Calculated properties

monoclinic CoGeO3, moments aligned ferromagnetically | MS2 | calculated band gap 1.07 eV
baddeleyite-type TiO2 [P21/c], -1.6% biaxial strain in the (001) plane | DFT (PBE) | calculated band gap 2.23 eV [experiment: unstrained TiO2 (anatase, I41/amd): band gap 3.2 eV (bulk value)]
beta′-CuZn | MS2 | calculated band gap 0.00 eV [experiment: band gap 0 eV (metallic, no gap)]
TaW5CN5 [P3m1] | r2SCAN+rVV10 | calculated band gap 0.00 eV
TiTaO4 [Pmn21], in the unit cell of TiVO4 | vdW-DF | calculated band gap 0.00 eV
ZrSi2O6 [C222], pressurized to 3 GPa | DFT (PBE) | calculated band gap 5.17 eV
Ti3Mn3InSb [Amm2], (001) in-plane biaxial strain of +2.4% | AM05 (remark: doubtful) | calculated band gap 0.00 eV
MoFe2B4 [Immm] | DFT-LDA | calculated band gap 0.00 eV
AgP2BiS6, 2D form | HSE06+D3(BJ) | calculated band gap 2.96 eV
Hg2Zn3S4Se [Imm2], +4.5% shear strain between [100] and [010] | mBJ | calculated band gap 1.70 eV
Ni3Sn4 [C2/m] | DFT-LDA | calculated band gap 0.00 eV [experiment: band gap 0 eV (metallic, no gap)]
Cu2NiSn [F-43m], pressurized to 10 GPa | DFT (PBE) | calculated band gap 0.00 eV
Ba6In2NF [Fm-3m], -1.2% uniaxial strain along [001] | AM05 | calculated band gap 0.00 eV
quartz-type GeO2, (0001) in-plane biaxial strain of +1.2% | HSE06@PBE | calculated band gap 5.25 eV [experiment: unstrained GeO2 (hexagonal, quartz type, P3121): band gap 6.6 eV]
ordered Sc0.25Al0.75N [Pmm2], in the unit cell of GaAl3N4 | GW (G0W0@PBEsol) | calculated band gap 3.78 eV
Mo2Rh3 [P-3m1], pressurized to 20 GPa | DFT (PBE) | calculated band gap 0.00 eV
Zn6S5Te [Cm] | HSE06@PBE | calculated band gap 1.64 eV
ordered CdSe0.5Te0.5 [R3m], (0001) in-plane biaxial strain of +3% | DFT (PBEsol) | calculated band gap 0.28 eV
PbTi2SnSe6 [P4/mmm] | LDA (VWN) | calculated band gap 0.00 eV
Ta2S5 [Cmmm] | HSEsol | calculated band gap 0.00 eV
InAl5As2Sb4 [P3m1], on the lattice of InGa5As2Sb4 | HSE06 hybrid DFT | calculated band gap 1.07 eV
TaNb2N3 [P-3m1], pressurized to 7.5 GPa | DFT (PBE) | calculated band gap 0.00 eV
TiMoSe4 [P-6m2], +1.5% shear, axes [0001] and [11-20] | PBE+D3(BJ) | calculated band gap 0.00 eV
ordered K0.5Li0.5Ta0.5Nb0.5S3 [R3] | PBE0@PBE | calculated band gap 1.95 eV
WMo5C6 [Amm2], -0.5% strain applied along the [001] axis | TPSS | calculated band gap 0.00 eV
B2 MgAg | vdW-DF-C09 | calculated band gap 0.00 eV [experiment: band gap 0 eV (metallic, no gap)]
wurtzite AlSb, (0001) in-plane biaxial strain of -4.5% | GW (G0W0@PBEsol) | calculated band gap 1.20 eV [experiment: unstrained AlSb (F-43m): band gap 1.63 eV (300 K, bulk)]
MoNbN2 [P-6m2], -1.6% strain applied along the [0001] axis | revPBE | calculated band gap 0.00 eV
PbSn2SSe2 [P-3m1], -1.2% biaxial strain in the (11-20) plane | TPSS | calculated band gap 0.00 eV
HgPbTe2 [P4/mmm] | vdW-DF2 | calculated band gap 0.00 eV
ordered Cd0.5Hg0.5Se [R3m], (0001) in-plane biaxial strain of -1% | HSEsol | calculated band gap 0.42 eV
ordered RbTa0.5Nb0.5O3 [P4/mmm] | HSE06@PBE | calculated band gap 3.33 eV